Computed values

- bare (1-102) surface of α-Al2O3, ordered monolayer of the phosphonic acid C10H6F17O3P (R-PO(OH)2 → RPO3H* + H*, R = 1H,1H,2H,2H-perfluorodecyl, H* on a surface anion): optB88-vdW on rev-vdW-DF2 geometries (remark: this kind of calculation missed its lab check; at one density or more, protons moved, so the layer isn't quite the equation's product) optimal packing density among 2.05, 2.74 and 3.08 (lowest energy per molecule) 3.08 molecules/nm²
- bare tetragonal SrTiO3(001), SrO-ended, ordered monolayer of the alcohol C12H26O (R-OH → RO* + H*, R = dodecyl, H* on a surface anion): rev-vdW-DF2 (remark: this kind of calculation missed its lab check) surface coverage giving the lowest energy per molecule, out of 3.3 and 4.95 3.30 molecules/nm²
- adsorbate-free rutile-type SnO2(110), ordered monolayer of the carboxylic acid C9H18O2 (R-COOH → RCOO* + H*, R = octyl, H* on a surface anion): optB88-vdW on rev-vdW-DF2 geometries (remark: this kind of calculation missed its lab check; sensitive to the slab's thickness; at one density or more, not every molecule is bonded to the surface; at one density or more, protons moved, so the layer isn't quite the equation's product) optimal packing density among 2.33, 3.11 and 4.66 (lowest energy per molecule) 2.33 molecules/nm²
- ZrO2(001) (monoclinic, clean surface), ordered monolayer of the sulfonic acid C12H26O3S (R-SO3H → RSO3* + H*, R = dodecyl, H* on a surface anion): r²SCAN+rVV10 on rev-vdW-DF2 geometries (remark: this kind of calculation missed its lab check; at one density or more, includes a rearrangement of the surface) surface coverage giving the lowest energy per molecule, out of 2.48 and 3.73 3.73 molecules/nm²
- clean RuO2(110) surface, ordered monolayer of the sulfonic acid C8H18O3S (R-SO3H → RSO3* + H*, R = octyl, H* on a surface anion): optB88-vdW on rev-vdW-DF2 geometries (remark: this kind of calculation missed its lab check; r2SCAN+rVV10's magnetism here may be an artefact; at one density or more, not every molecule is bonded to the surface; at one density or more, protons moved, so the layer isn't quite the equation's product; at one density or more, without spin, though the layer may be magnetic) optimal packing density among 2.55, 3.4 and 5.1 (lowest energy per molecule) 2.55 molecules/nm²
- bare β-Ga2O3(010), ordered monolayer of the carboxylic acid C5H10O2 (R-COOH → RCOO* + H*, R = butyl, H* on a surface anion): optB88-vdW on rev-vdW-DF2 geometries (remark: this kind of calculation missed its lab check) optimal packing density among 1.46, 2.91 and 4.37 (lowest energy per molecule) 1.46 molecules/nm²
- adsorbate-free rutile-type TiO2(110), ordered monolayer of the alcohol C10H5F17O (R-OH → RO* + H*, R = 1H,1H,2H,2H-perfluorodecyl, H* on a surface anion): BEEF-vdW on rev-vdW-DF2 geometries (remark: this kind of calculation missed its lab check; sensitive to the slab's thickness; at one density or more, protons moved, so the layer isn't quite the equation's product) optimal packing density among 2.09, 2.61 and 3.49 (lowest energy per molecule) 3.49 molecules/nm²
- clean AlN(10-10) surface, ordered monolayer of the carboxylic acid C12H22O2 (R-COOH → RCOO* + H*, R = undec-10-enyl, H* on a surface anion): r²SCAN+rVV10 on rev-vdW-DF2 geometries (remark: this kind of calculation missed its lab check) optimal packing density among 2.59, 3.24 and 4.32 (lowest energy per molecule) 3.24 molecules/nm²